First-principles data

According to PET-OMat-S (machine-learned potential), NiCuBC in Amm2 has an enthalpy of formation of 0.33 eV/atom.
At the PET-OMAD-S (machine-learned potential) level, Cu2GaBTe4 in I-4, tetragonal shows an enthalpy of formation of -0.01 eV/atom.
At the DFT-LDA level, GaAlNSb in R3m, rhombohedral shows an enthalpy of formation of -0.25 eV/atom.
At the PBE+U level, Li2MnAlF7 (lithium manganese aluminum fluoride) in Imma, orthorhombic shows an enthalpy of formation of -3.31 eV/atom.
At the r²SCAN+rVV10 level, HfWO5 in I4mm (remark: doubtful: it includes the strain energy of another functional's geometry) shows an enthalpy of formation of -2.78 eV/atom.
According to GGA-PBEsol, Ge3S2Se in I4/mmm, tetragonal has an enthalpy of formation of -0.25 eV/atom.
At the PBE+U level, Ag2Hf2MnF14 (silver hafnium manganese fluoride) in C2/m, monoclinic shows an enthalpy of formation of -3.15 eV/atom.
At the PBE+U level, K3VF7 (potassium vanadium fluoride) in P4/mbm, tetragonal shows an enthalpy of formation of -3.12 eV/atom.
At the PBE+D4 level, CsNa3S2 (cesium sodium sulfide) in C2/m, monoclinic (remark: doubtful: it includes the strain energy of another functional's geometry) shows an enthalpy of formation of -1.05 eV/atom.
According to rev-vdW-DF2, SnTe (tin telluride) in P63/mmc, hexagonal has an enthalpy of formation of -0.12 eV/atom. Experimentally, SnTe (Fm-3m) has a formation enthalpy of -60.7 kJ/mol, or -0.315 eV/atom (298 K).
At the PBE+D3 level, Cd7S5Se2 in I-4m2, tetragonal shows an enthalpy of formation of -0.69 eV/atom.
According to GGA-PBEsol, the Pt-Al compound PtAl in R-3m, rhombohedral has an enthalpy of formation of -0.80 eV/atom. In the lab, PtAl (P213) shows a formation enthalpy of -47.95 kcal/mol (298 K).